We ran HSE06+D3 on a 2D form of Mo2SSe2Te (space group C2/m) (1 layer) and found that its theoretical bandgap energy is 2.01 eV.
When a 2D form of CrSCl (space group P3m1) (3 layers) is calculated with PBEsol+SOC, the magnetic moment per atom is 1.00 μ_B/atom.
When a sheet of CaS2C2O6F6 (space group R-3) (1 layer) is calculated with LDA, the E_f is -1.99 eV per atom.
When Sn4Sb2TeSe (space group Fmm2) is calculated with OFR2, the DOS within ~0.4 eV of E_F is 0.440 states/eV per atom.
We ran LDA on a TiW4(1 0 0) slab (space group I4/m) (10.6 Å film) and found that its vacuum work function is 4.20 eV.
When Hf2ZrNbN4 (space group P-6m2) is calculated with r2SCAN+SOC, the DOS within ~0.4 eV of E_F is 0.332 states/eV per atom.
We ran HSE on Cd3HgMg4S2Se6 (space group Cm) and found that its mean interatomic distance between cadmium and its 4 nearest neighbouring atoms is 2.611 angstrom and its mean interatomic distance between mercury and its 4 nearest neighbouring atoms is 2.654 angstrom.
We ran SevenNet-0 (machine-learned potential) on Au3Cu3Ga (space group P6_3/m) and found that its average volume per atom is 15.3 Å3/atom.
When a Se-for-O substitution (Se_O) (site 2 of 3) in ordered Hg0.25Zn0.75O (space group Pmn2_1) (1 in 16) is calculated with r²SCAN, the energy of substitution is 1.85 eV.
When a neutral Ca vacancy (V_Ca) in Ca2Zn4GeSi3 (space group P-4m2) (30-atom cell) is calculated with r²SCAN, the mean outward relaxation of the nearest neighbours around the defect is -0.029 angstrom and the largest displacement of a host atom is 0.080 angstrom.
When a (010) slab of SiS2 (about 12 Å thick, with Te for the outermost S) is calculated with HISS, the conduction band minimum below the vacuum level is 3.75 eV.
We ran GGA-PBEsol on MgFeCr4O8 (space group Imm2) and found that its length of lattice vector a is 5.898 angstrom, its unit-cell parameter b is 5.920 angstrom and its lattice constant c is 8.120 angstrom.